Relaxed structures from a DFT study of a Si vacancy near the interface of Al2O3 on Si(001)

They can include metastable forms and reference structures, such as a clean host or a free molecule. Learned potentials proposed many of the starting structures, and made any amorphous part.

A periodic cell (Al54H4O93Si103, charge +1, net moment 1 μB), relaxed in r2SCAN:
254
Lattice="10.8885 0 0 0 10.8885 0 0.0498 0.3116 31.9149" pbc="T T T"
O 1.426 4.254 0.077
O 3.987 7.096 0.143
Si 8.355 2.575 0.541
Si 0.21 5.306 0.536
Si 5.066 5.92 0.536
Si 6.009 10.418 0.491
Si 7.745 8.75 0.638
Si 10.694 0.464 0.674
Si 2.545 3.196 0.7
Si 3.025 8.28 0.745
Si 6.856 1.334 1.848
Si 1.348 6.964 1.844
Si 6.79 6.977 1.843
Si 9.55 4.166 1.891
Si 9.494 9.707 1.878
Si 1.423 1.565 1.972
Si 4.083 4.34 1.998
Si 4.321 9.692 2.022
Si 5.506 2.839 3.144
Si 8.097 5.501 3.112
Si 2.846 0.174 3.232
Si 0.089 8.411 3.155
Si 8.211 0.139 3.345
Si 10.882 2.865 3.335
Si 2.697 5.674 3.324
Si 5.545 8.266 3.384
Si 4.159 1.542 4.606
Si 6.833 4.203 4.572
Si 1.309 4.319 4.647
Si 1.432 9.701 4.571
Si 9.562 1.502 4.69
Si 4.104 6.964 4.684
Si 6.966 9.57 4.7
Si 0.075 0.14 5.973
Si 5.525 0.133 5.992
Si 2.749 2.905 5.978
Si 8.191 2.885 5.988
Si 5.484 5.564 5.959
Si 10.846 5.68 6.029
Si 8.36 8.189 6.008
Si 2.754 8.348 5.987
Si 1.414 1.512 7.337
Si 4.127 4.233 7.332
Si 9.535 4.261 7.349
Si 6.883 6.904 7.32
Si 1.386 6.997 7.347
Si 9.634 9.646 7.333
Si 4.128 9.686 7.344
Si 6.855 1.512 7.358
Si 2.766 0.149 8.713
Si 8.237 0.131 8.685
Si 0.043 2.873 8.691
Si 5.477 2.88 8.703
Si 2.772 5.591 8.685
Si 8.201 5.584 8.745
Si 0.068 8.339 8.745
Si 5.509 8.311 8.675
Si 4.125 1.514 10.044
Si 1.401 4.24 10.039
Si 6.876 9.663 10.043
Si 9.576 1.502 10.08
Si 6.842 4.219 10.084
Si 4.147 6.944 10.056
Si 9.57 6.984 10.063
Si 1.412 9.689 10.11
Si 5.527 0.176 11.37
Si 8.18 2.848 11.445
Si 2.747 2.852 11.393
Si 0.045 5.617 11.383
Si 5.532 5.609 11.449
Si 2.778 8.297 11.425
Si 0.037 0.146 11.482
Si 8.216 8.321 11.45
Si 4.161 4.179 12.703
Si 9.543 4.287 12.715
Si 4.192 9.687 12.683
Si 1.407 1.524 12.818
Si 6.835 1.479 12.846
Si 1.389 6.935 12.788
Si 6.905 6.966 12.861
Si 9.524 9.685 12.86
Si 2.823 5.519 14.021
Si 10.845 2.942 14.07
Si 5.534 8.422 14.115
Si 2.858 10.991 14.067
Si 5.45 2.86 14.174
Si 8.273 5.568 14.236
Si 10.883 8.277 14.174
Si 8.153 0.145 14.289
Si 4.151 6.973 15.269
Si 1.444 4.19 15.377
Si 1.437 9.677 15.376
Si 9.499 1.659 15.531
Si 6.827 4.194 15.543
Si 4.101 1.47 15.566
Si 9.601 6.941 15.692
Si 6.768 9.682 15.731
Si 0.456 0.603 16.428
Si 2.16 2.28 16.583
Si 2.675 8.142 16.626
Si 5.686 5.902 16.655
Si 0.521 5.805 16.771
Si 7.976 8.097 17.04
Si 5.592 0.431 17.108
Si 7.954 2.729 17.053
O 1.574 7.021 17.163
O 6.856 6.899 17.291
O 6.966 1.384 17.514
H 4.891 5.357 17.771
O 3.607 8.725 17.794
H 0.136 0.305 17.851
O 2.209 2.353 18.242
O 0.436 5.036 18.212
O 8.527 8.753 18.402
O 8.288 3.358 18.477
O 5.191 0.377 18.74
Al 1.626 0.853 19.299
Al 1.077 3.63 19.258
O 1.516 10.03 19.272
Al 7.031 0.89 19.42
Al 3.753 8.271 19.456
O 8.792 0.617 19.603
O 2.521 4.675 19.585
O 5.457 7.628 19.585
O 0.354 2.054 19.684
O 5.442 4.703 19.824
Al 1.183 6.052 19.761
O 7.939 5.626 19.859
Al 8.66 9.643 19.939
Al 6.276 6.167 20.027
O 2.269 7.478 19.999
O 10.71 7.21 20.094
Al 7.635 3.789 20.153
O 6.59 2.301 20.321
O 6.917 10.169 20.318
Al 4.447 0.203 20.432
Al 0.876 8.786 20.354
O 2.904 1.049 20.52
Al 9.84 1.609 20.633
Al 3.925 4.432 20.572
O 0.305 4.68 20.586
Al 9.138 6.644 20.705
O 4.3 9.395 20.712
O 10.19 9.638 20.802
Al 6.045 8.708 20.98
O 8.098 8.12 21.089
O 9.081 3.143 21.162
O 4.151 3.041 21.627
O 6.12 6.639 21.777
O 5.24 0.735 21.935
O 10.625 0.938 22.048
O 3.424 5.502 22
Al 2.836 1.91 22.068
Al 5.864 2.506 22.07
O 6.943 4.067 22.055
Al 10.45 4.449 22.15
O 1.399 9.214 22.109
O 9.099 5.702 22.234
O 1.549 3.119 22.39
Al 10.664 10.04 22.517
Al 4.668 6.476 22.748
O 6.241 9.144 22.746
O 7.38 1.678 22.914
Al 8.224 8.456 22.894
Al 6.687 10.938 22.92
Al 8.341 3.127 22.975
Al 2.191 4.655 22.979
O 0.736 5.613 23.058
Al 7.24 5.585 23.099
O 10.014 8.312 23.177
O 2.192 0.891 23.333
O 4.001 7.972 23.264
O 8.373 10.228 23.263
O 10.086 3.181 23.446
Al 2.444 8.772 23.41
Al 0.447 1.821 23.507
Al 10.92 7 23.948
O 5.301 2.741 23.968
O 5.506 5.581 23.981
O 7.676 7.156 23.961
O 7.967 4.357 24.312
Al 4.999 9.183 24.281
O 10.782 10.816 24.25
O 3.004 4.157 24.445
O 5.751 10.832 24.509
O 1.482 7.844 24.577
Al 4.773 4.218 24.709
O 3.215 9.757 24.734
Al 9.165 10.485 24.845
Al 2.154 0.443 25.084
Al 5.088 1.429 25.088
O 1.051 2.064 25.295
O 10.272 6.167 25.361
Al 8.886 5.075 25.593
Al 7.42 7.689 25.647
O 3.458 1.576 25.689
O 5.731 8.298 25.65
O 8.583 9.049 25.712
Al 2.337 3.153 25.847
O 8.582 0.611 26.196
Al 2.023 8.453 26.195
O 1.455 10.232 26.445
O 4.525 4.357 26.488
O 7.739 6.11 26.451
O 5.888 2.019 26.565
O 1.864 4.899 26.606
O 9.885 4.24 26.816
O 3.49 7.447 26.754
Al 0.292 5.764 26.92
Al 3.423 5.716 27.057
Al 7.371 1.376 27.175
O 0.82 7.536 27.19
Al 5.205 8.124 27.419
Al 8.251 9.763 27.37
O 2.77 2.885 27.72
Al 4.75 2.875 27.679
O 7.262 8.306 27.689
Al 0.426 10.877 27.741
Al 9.681 2.991 27.989
O 9.959 9.739 27.977
O 7.973 2.658 28.173
Al 7.628 6.606 28.175
O 7.07 10.899 28.225
O 10.636 1.539 28.33
O 5.671 6.555 28.27
O 4.69 9.433 28.387
O 9.445 6.911 28.546
Al 10.665 8.145 28.494
O 0.515 5.251 28.694
O 4.454 1.364 28.79
Al 1.917 4.215 28.794
O 3.335 5.29 28.838
Al 2.724 1.557 28.949
O 1.811 10.958 28.945
O 5.617 3.786 28.963
Al 5.469 10.761 29.114
O 7.966 5.24 29.303
Al 5.013 5.408 29.411
Al 7.302 3.646 29.524
Al 9.817 5.426 29.618
O 9.902 3.525 29.685
O 1.662 2.729 29.871
O 0.583 8.587 29.908
Al 10.876 2.099 30.156
Al 1.41 9.959 30.38
O 5.71 10.906 30.845
O 0.405 0.46 31.034
O 5.5 5.571 31.044
O 7.523 3.173 31.159
O 10.27 6.024 31.185
H 8.212 8.682 31.171
H 3.409 2.884 31.538
O 2.602 9.648 31.547
O 9.78 2.005 31.89

A periodic cell (Al54H4O93Si103, charge +2), relaxed in r2SCAN:
254
Lattice="10.8885 0 0 0 10.8885 0 0.0498 0.3116 31.9149" pbc="T T T"
O 9.707 1.684 0.006
O 1.41 4.226 0.134
O 3.985 7.091 0.122
Si 8.335 2.573 0.527
Si 5.067 5.922 0.508
Si 5.958 10.379 0.487
Si 0.214 5.306 0.551
Si 7.742 8.749 0.647
Si 10.673 0.453 0.666
Si 2.538 3.162 0.723
Si 2.997 8.257 0.72
Si 6.857 1.318 1.844
Si 1.357 6.959 1.836
Si 6.733 6.985 1.848
Si 9.493 4.144 1.905
Si 9.483 9.702 1.887
Si 1.399 1.539 1.981
Si 4.103 4.355 2
Si 4.274 9.668 2.016
Si 5.404 2.721 3.053
Si 8.251 5.699 3.073
Si 2.824 0.157 3.243
Si 10.892 8.31 3.184
Si 10.869 2.861 3.337
Si 2.685 5.647 3.329
Si 8.184 0.123 3.359
Si 5.512 8.279 3.396
Si 4.142 1.535 4.643
Si 9.525 6.959 4.607
Si 1.396 9.668 4.569
Si 9.496 1.535 4.683
Si 1.356 4.244 4.658
Si 4.116 6.923 4.682
Si 6.86 9.642 4.723
Si 0.037 0.14 5.982
Si 5.47 0.144 6.011
Si 2.743 2.877 5.981
Si 8.137 2.895 6.027
Si 5.49 5.567 6.014
Si 10.887 5.605 5.99
Si 2.732 8.321 6.008
Si 8.218 8.293 6.038
Si 1.388 1.498 7.343
Si 4.132 4.204 7.333
Si 9.511 4.258 7.345
Si 6.803 1.524 7.372
Si 6.85 6.915 7.362
Si 1.376 6.958 7.355
Si 4.09 9.674 7.358
Si 9.588 9.673 7.354
Si 2.729 0.134 8.725
Si 8.221 0.146 8.703
Si 10.889 2.849 8.693
Si 5.452 2.875 8.737
Si 2.764 5.595 8.691
Si 0.037 8.324 8.728
Si 5.452 8.3 8.705
Si 8.191 5.588 8.755
Si 1.381 4.223 10.03
Si 6.848 9.661 10.046
Si 4.093 1.496 10.057
Si 9.547 1.502 10.101
Si 6.828 4.22 10.093
Si 4.12 6.929 10.083
Si 9.554 6.982 10.074
Si 1.376 9.668 10.108
Si 5.498 0.164 11.381
Si 2.716 2.836 11.398
Si 0.032 5.608 11.383
Si 2.742 8.284 11.44
Si 10.896 0.129 11.491
Si 8.157 2.847 11.463
Si 5.514 5.601 11.465
Si 8.194 8.317 11.455
Si 4.136 4.164 12.705
Si 9.526 4.28 12.72
Si 4.166 9.673 12.689
Si 1.381 1.508 12.822
Si 1.364 6.921 12.8
Si 6.811 1.469 12.852
Si 6.883 6.957 12.869
Si 9.499 9.673 12.869
Si 2.801 5.504 14.028
Si 10.823 2.929 14.075
Si 5.511 8.41 14.123
Si 2.834 10.98 14.075
Si 5.423 2.846 14.181
Si 8.255 5.56 14.242
Si 10.857 8.262 14.184
Si 8.127 11.022 14.296
Si 4.13 6.957 15.272
Si 1.425 4.172 15.382
Si 1.414 9.664 15.381
Si 9.477 1.645 15.532
Si 6.806 4.18 15.544
Si 4.08 1.456 15.574
Si 9.579 6.924 15.7
Si 6.746 9.669 15.737
Si 0.429 0.585 16.436
Si 2.137 2.262 16.591
Si 2.655 8.129 16.632
Si 5.665 5.886 16.661
Si 0.503 5.788 16.778
Si 7.955 8.083 17.045
Si 5.573 0.418 17.119
Si 7.933 2.714 17.059
O 1.553 7.007 17.158
O 6.835 6.884 17.287
O 6.947 1.37 17.515
H 4.869 5.338 17.775
O 3.595 8.708 17.794
H 0.101 0.282 17.855
O 2.195 2.334 18.246
O 0.421 5.017 18.213
O 8.51 8.741 18.4
O 8.277 3.345 18.476
O 5.176 0.358 18.745
Al 1.613 0.835 19.308
Al 1.058 3.612 19.267
O 1.502 10.013 19.263
Al 7.018 0.871 19.431
Al 3.746 8.251 19.457
O 8.779 0.601 19.603
O 2.503 4.656 19.59
O 5.449 7.611 19.58
O 0.339 2.035 19.686
O 5.424 4.69 19.821
Al 1.171 6.035 19.77
O 7.927 5.608 19.859
Al 8.648 9.626 19.942
Al 6.264 6.149 20.03
O 2.259 7.461 19.995
O 10.699 7.194 20.094
Al 7.628 3.772 20.159
O 6.579 2.287 20.321
O 6.905 10.15 20.323
Al 0.865 8.77 20.351
Al 4.432 11.07 20.441
O 2.89 1.028 20.526
Al 9.826 1.589 20.637
Al 3.91 4.415 20.573
O 0.285 4.665 20.587
Al 9.129 6.622 20.707
O 4.288 9.373 20.715
O 10.181 9.624 20.8
Al 6.034 8.686 20.983
O 8.091 8.102 21.088
O 9.071 3.124 21.166
O 4.138 3.023 21.627
O 6.109 6.626 21.776
O 5.231 0.717 21.937
O 3.413 5.485 22.003
O 10.613 0.92 22.052
Al 2.819 1.899 22.069
Al 5.852 2.49 22.07
O 6.931 4.052 22.056
O 1.39 9.197 22.106
Al 10.44 4.427 22.155
O 9.088 5.682 22.237
O 1.534 3.108 22.392
Al 10.657 10.022 22.516
Al 4.659 6.458 22.747
O 6.233 9.125 22.747
O 7.368 1.662 22.916
Al 8.215 8.439 22.891
Al 6.679 10.92 22.919
Al 8.329 3.109 22.979
Al 2.18 4.641 22.983
O 0.724 5.598 23.058
Al 7.232 5.568 23.099
O 10.005 8.297 23.177
O 2.176 0.879 23.333
O 3.993 7.953 23.265
O 8.364 10.21 23.265
Al 2.437 8.753 23.407
Al 0.431 1.799 23.513
O 10.074 3.162 23.454
Al 10.911 6.986 23.945
O 5.287 2.726 23.966
O 5.497 5.566 23.982
O 7.669 7.139 23.96
O 7.955 4.341 24.315
Al 4.991 9.165 24.278
O 10.774 10.798 24.253
O 2.989 4.15 24.456
O 5.746 10.814 24.51
O 1.473 7.827 24.578
Al 4.764 4.204 24.707
O 3.207 9.741 24.727
Al 9.157 10.463 24.844
Al 2.147 0.419 25.078
Al 5.08 1.41 25.08
O 1.038 2.04 25.304
O 10.269 6.153 25.363
Al 8.879 5.064 25.589
Al 7.413 7.673 25.642
O 3.45 1.555 25.681
O 5.726 8.283 25.652
O 8.58 9.027 25.718
Al 2.331 3.122 25.841
O 8.579 0.586 26.202
Al 2.015 8.434 26.193
O 1.451 10.211 26.443
O 4.523 4.342 26.488
O 7.739 6.102 26.455
O 5.878 1.997 26.562
O 1.855 4.868 26.643
O 3.482 7.43 26.75
O 9.876 4.234 26.821
Al 0.28 5.752 26.923
Al 3.426 5.701 27.052
Al 7.361 1.355 27.168
O 0.811 7.521 27.198
Al 5.2 8.109 27.415
Al 8.246 9.747 27.371
O 2.774 2.857 27.709
Al 4.744 2.856 27.671
O 7.251 8.296 27.701
Al 0.415 10.868 27.72
Al 9.669 2.978 27.981
O 9.955 9.728 27.985
O 7.963 2.64 28.165
Al 7.621 6.596 28.177
O 7.062 10.885 28.229
O 10.636 1.534 28.316
O 5.665 6.538 28.264
O 4.675 9.411 28.39
Al 10.657 8.133 28.502
O 9.432 6.905 28.573
Al 1.91 4.205 28.743
O 0.499 5.239 28.706
O 4.45 1.346 28.797
O 3.33 5.274 28.834
Al 2.721 1.54 28.941
O 1.792 10.948 28.942
O 5.608 3.765 28.96
Al 5.46 10.741 29.1
O 7.958 5.222 29.303
Al 5.007 5.388 29.398
Al 7.292 3.628 29.51
Al 9.806 5.407 29.619
O 9.887 3.5 29.689
O 1.665 2.726 29.861
O 0.561 8.565 29.932
Al 10.886 2.087 30.125
Al 1.388 9.949 30.369
O 5.694 10.867 30.844
O 0.381 0.457 31.028
O 5.503 5.556 31.033
O 7.496 3.153 31.152
O 10.248 5.974 31.211
H 8.204 8.646 31.19
H 3.407 2.884 31.55
O 2.578 9.65 31.547

A periodic cell (Al54H4O93Si103, charge +2, net moment 2 μB), relaxed in r2SCAN:
254
Lattice="10.8885 0 0 0 10.8885 0 0.0498 0.3116 31.9149" pbc="T T T"
O 3.79 7.023 0.005
O 9.701 1.783 0.081
O 1.103 4.164 0.341
Si 4.929 5.927 0.443
Si 7.868 8.803 0.538
Si 5.968 10.345 0.459
Si 8.273 2.585 0.61
Si 10.657 0.523 0.7
Si 10.831 5.299 0.738
Si 2.887 8.211 0.703
Si 2.4 3.222 0.775
Si 6.521 7.302 1.603
Si 6.819 1.251 1.83
Si 1.28 6.938 1.862
Si 9.523 9.731 1.899
Si 1.393 1.541 2.029
Si 4.065 4.339 1.957
Si 4.267 9.585 1.961
Si 9.146 4.186 2.236
Si 5.522 2.819 3.087
Si 2.861 0.139 3.244
Si 0.029 8.338 3.219
Si 2.692 5.654 3.31
Si 8.207 0.133 3.352
Si 10.824 2.871 3.373
Si 5.546 8.296 3.454
Si 7.171 4.145 4.214
Si 4.19 1.539 4.578
Si 1.386 4.233 4.649
Si 1.479 9.642 4.568
Si 9.614 1.429 4.72
Si 4.147 6.892 4.665
Si 9.632 7.015 4.652
Si 6.921 9.661 4.741
Si 5.712 5.51 5.761
Si 2.811 2.868 5.946
Si 8.249 2.873 5.928
Si 0.144 0.084 5.983
Si 5.515 0.174 5.992
Si 0.064 5.612 5.994
Si 2.813 8.298 5.986
Si 8.278 8.292 6.049
Si 4.272 4.219 7.207
Si 1.465 1.494 7.325
Si 6.894 1.532 7.328
Si 9.592 4.228 7.321
Si 6.89 6.888 7.301
Si 1.459 6.952 7.349
Si 4.155 9.676 7.335
Si 9.667 9.662 7.36
Si 2.892 5.57 8.618
Si 2.796 0.13 8.706
Si 8.285 0.158 8.674
Si 0.077 2.853 8.67
Si 5.527 2.883 8.675
Si 8.247 5.572 8.701
Si 0.107 8.303 8.72
Si 5.529 8.281 8.659
Si 4.17 1.505 10.013
Si 1.484 4.219 9.974
Si 4.186 6.929 10.046
Si 9.61 6.959 10.038
Si 6.917 9.655 10.001
Si 9.617 1.506 10.076
Si 6.888 4.218 10.055
Si 1.438 9.667 10.089
Si 5.568 0.161 11.342
Si 0.11 5.59 11.338
Si 2.79 2.839 11.372
Si 8.218 2.849 11.436
Si 5.573 5.6 11.438
Si 2.808 8.278 11.412
Si 8.255 8.312 11.423
Si 0.066 0.13 11.469
Si 4.197 4.165 12.685
Si 9.594 4.281 12.684
Si 4.226 9.678 12.656
Si 1.44 1.513 12.788
Si 6.865 1.47 12.818
Si 1.419 6.918 12.761
Si 6.941 6.957 12.834
Si 9.552 9.677 12.838
Si 2.848 5.506 14.017
Si 10.873 2.924 14.059
Si 5.565 8.414 14.104
Si 2.891 10.984 14.051
Si 5.481 2.847 14.17
Si 8.317 5.562 14.213
Si 0.022 8.258 14.154
Si 8.176 11.024 14.277
Si 4.19 6.954 15.249
Si 1.464 9.665 15.34
Si 1.47 4.169 15.362
Si 9.52 1.643 15.516
Si 6.872 4.185 15.515
Si 4.119 1.465 15.555
Si 9.625 6.936 15.666
Si 6.789 9.682 15.714
Si 0.473 0.574 16.419
Si 2.169 2.261 16.589
Si 5.722 5.886 16.648
Si 2.7 8.131 16.614
Si 0.54 5.792 16.762
Si 8 8.095 17.035
Si 5.6 0.43 17.115
Si 7.973 2.716 17.061
O 1.599 7.006 17.118
O 6.881 6.898 17.263
O 6.971 1.383 17.508
H 0.138 0.265 17.834
H 4.945 5.32 17.767
O 3.614 8.718 17.787
O 2.202 2.34 18.242
O 0.437 5.033 18.199
O 8.545 8.75 18.392
O 8.306 3.352 18.477
O 5.186 0.378 18.736
Al 1.615 0.842 19.306
Al 1.049 3.623 19.265
O 1.507 10.019 19.266
Al 7.023 0.881 19.434
Al 3.75 8.256 19.453
O 8.783 0.609 19.602
O 2.488 4.662 19.605
O 5.454 7.614 19.574
O 0.339 2.04 19.677
O 5.395 4.706 19.822
Al 1.165 6.043 19.781
O 7.919 5.612 19.862
Al 8.653 9.632 19.94
Al 6.253 6.149 20.044
O 2.258 7.468 19.985
O 10.697 7.205 20.099
Al 7.647 3.777 20.163
O 6.584 2.304 20.314
O 6.909 10.151 20.302
Al 0.865 8.779 20.357
Al 4.431 11.084 20.436
O 2.887 1.04 20.526
Al 9.83 1.594 20.638
Al 3.894 4.425 20.588
O 0.255 4.676 20.572
Al 9.126 6.626 20.712
O 4.292 9.384 20.702
O 10.181 9.634 20.801
Al 6.037 8.695 20.976
O 8.087 8.108 21.086
O 9.073 3.126 21.172
O 4.13 3.028 21.631
O 6.098 6.636 21.783
O 5.242 0.727 21.922
O 3.402 5.496 22.016
O 10.613 0.928 22.051
Al 2.797 1.917 22.067
Al 5.847 2.503 22.07
O 6.928 4.062 22.055
O 1.383 9.203 22.113
Al 10.44 4.43 22.157
O 9.081 5.685 22.24
O 1.52 3.136 22.382
Al 10.646 10.029 22.521
O 6.227 9.138 22.741
Al 4.649 6.471 22.757
O 7.36 1.676 22.921
Al 8.203 8.449 22.894
Al 6.673 10.932 22.922
Al 8.324 3.121 22.987
Al 2.167 4.659 22.998
O 0.713 5.616 23.058
Al 7.222 5.576 23.107
O 9.994 8.305 23.178
O 2.157 0.904 23.335
O 3.978 7.966 23.265
O 8.358 10.223 23.258
Al 2.421 8.762 23.421
Al 0.415 1.801 23.525
O 10.067 3.169 23.46
O 5.272 2.739 23.966
O 5.485 5.571 23.986
Al 10.895 6.996 23.957
O 7.658 7.149 23.962
O 7.946 4.35 24.32
Al 4.974 9.183 24.274
O 10.758 10.812 24.255
O 2.965 4.169 24.476
O 5.735 10.828 24.505
O 1.452 7.845 24.594
Al 4.745 4.213 24.717
O 3.196 9.768 24.715
Al 9.138 10.483 24.847
Al 2.136 0.43 25.083
Al 5.066 1.422 25.082
O 1.021 2.048 25.311
O 10.257 6.163 25.376
Al 8.864 5.075 25.597
Al 7.393 7.686 25.647
O 5.702 8.288 25.639
O 3.435 1.567 25.677
O 8.556 9.046 25.712
Al 2.312 3.127 25.856
O 8.555 0.61 26.197
Al 1.973 8.442 26.221
O 4.498 4.351 26.494
O 7.726 6.115 26.456
O 1.433 10.227 26.454
O 5.855 2.008 26.565
O 1.814 4.874 26.683
O 3.446 7.437 26.742
O 9.852 4.251 26.838
Al 0.238 5.771 26.961
Al 3.402 5.71 27.057
Al 7.339 1.369 27.175
O 0.77 7.54 27.227
Al 5.168 8.114 27.398
Al 8.218 9.757 27.369
O 2.756 2.863 27.708
Al 4.718 2.856 27.682
O 7.224 8.302 27.686
Al 0.387 10.892 27.733
Al 9.629 2.997 27.999
O 9.925 9.747 27.983
O 7.928 2.645 28.189
O 5.631 6.542 28.236
Al 7.591 6.603 28.179
O 7.03 10.888 28.216
O 10.602 1.557 28.324
O 4.638 9.42 28.36
Al 10.614 8.157 28.532
O 9.39 6.93 28.617
Al 1.869 4.233 28.726
O 4.414 1.348 28.803
O 0.456 5.277 28.752
O 3.302 5.286 28.831
Al 2.683 1.561 28.955
O 5.582 3.762 28.969
O 1.753 10.968 28.966
Al 5.425 10.741 29.085
O 7.913 5.229 29.297
Al 4.983 5.39 29.375
Al 7.266 3.634 29.549
O 9.837 3.523 29.699
Al 9.751 5.425 29.678
O 1.62 2.765 29.841
O 0.495 8.605 29.968
Al 10.85 2.137 30.149
Al 1.317 9.995 30.405
O 5.681 10.839 30.822
O 0.322 0.52 31.042
O 5.483 5.58 31
H 8.29 8.709 31.071
O 7.485 3.206 31.201
O 10.052 5.925 31.328
H 3.179 3.007 31.513
O 2.485 9.687 31.603
